Calculated properties

We ran DFT (r2SCAN) on Fe substituting for Cu in Sc2Rh5CuB2 (space group P4/mbm) (1 in 4) and found that its substitutional energy is -0.3 eV. We ran SevenNet-l3i5 (machine-learned potential) on Pb2TaRuO6 (space group R-3, No. 148) and found that its formation enthalpy is -1.6 eV/atom. We ran TM on a neutral Au vacancy in AuGeAs2 (space group I-42d, No. 122) (supercell of 32 atoms) and found that its electronic density of states near the Fermi level (within about 0.4 eV) is 0.466 states/eV per atom. We ran PET-OMat-S (machine-learned potential) on a neutral Sb-on-P antisite defect (site 3 of 3) in Ga8P3As2Sb3 (space group P3m1, No. 156) (48-atom cell, μi = μi(pure element)) and found that its E_f is 0.4 eV. When a Ga-for-Fe substitution in L12 Ni3Fe (space group Pm-3m, No. 221) (1 out of 8) is calculated with r2SCAN+rVV10, the electronic density of states near the Fermi level (within about 0.4 eV) is 0.578 states/eV per atom, the spin polarization around the Fermi energy is -51.84 %, the total spin moment ms of the cell is 37.79 μ_B and the largest local spin magnetic moment μ_spin is 3.198 μ_B. We ran DFT (r2SCAN) on TiRh4Zn2Al (space group P4/mmm, No. 123) and found that its electronic density of states near the Fermi level (within about 0.4 eV) is 0.240 states/eV per atom. When Mg6IrPd2 (space group P-3m1, No. 164) is calculated with optB86b-vdW (remark: doubtful: it includes the strain energy of another functional's geometry), the formation enthalpy is -0.4 eV/atom. We ran DFT (r2SCAN) on a Nb-for-Sc substitution (next to 4 In and 8 Sc) in Sc6InGa (space group P4/mmm, No. 123) (1 out of 24) and found that its electronic density of states near the Fermi level (within about 0.4 eV) is 1.284 states/eV per atom.